DFT results

tungsten(IV) selenide, knocked-on selenium atom, 2H polytype, bonded to 3 W, 168-atom cell at 0 K, r2SCAN+rVV10 lattice, recoil about 3° off [112̄0] and 47° from a bonded neighbour, impact parameter 0.2 Å to the Se atom 3.3 Å ahead, single trajectory at 29.7 eV recoil energy
functional: RPBE on r2SCAN geometries
remark: not checked against measurements
maximum potential energy along the trajectory relative to the perfect crystal: 21.95 eV